Calculated properties

AlGaCu2S4 (I-4, No. 82) by HSE06 hybrid DFT -> volume per atom 18.8 Å3/atom
corderoite (Hg3S2Cl2), (211) slab by r2SCAN+rVV10 -> γ_surf 0.46 J/m2